First-principles data

wurtzite gallium nitride, vacancy–Mn defect pair (V_N–Mn_Ga), in its lowest form at each charge by r²SCAN (remark: not checked against measurements) => relaxation volume of the defect with charge 0 -1.3 Å^3, slope of the defect formation energy versus biaxial strain in the (001) plane (tensile positive) for charge state 0 33 meV/%, strain derivative of the defect formation energy under uniaxial tension along [100], charge state 0 11 meV/%